Within PBEsol, the (11-20) surface plane of magnesium zirconium oxide MgZrO$_3$ (R-3, #148) (slab thickness = 8.0 Å) is found to have an ionization energy of 6.4 eV.

A two-dimensional (2D) nanosheet of tungsten molybdenum vanadium selenide WMoVSe$_6$ (Cm, #8) (2-layer) was studied in HSE06+D3(BJ) (remark: doubtful), where its ionization energy equals 5.6 eV.

Within HSE06, the (1 1 0) Gd$_2$Ge$_2$O$_7$ surface (C2/m, #12) (slab thickness = 5.5 Å) is found to have an ionization energy of 7.5 eV.

Within HSE06, the (010) surface of Sc2Te3 (C2/m) (18.2 Å film) is found to have an ionization energy of 5.2 eV.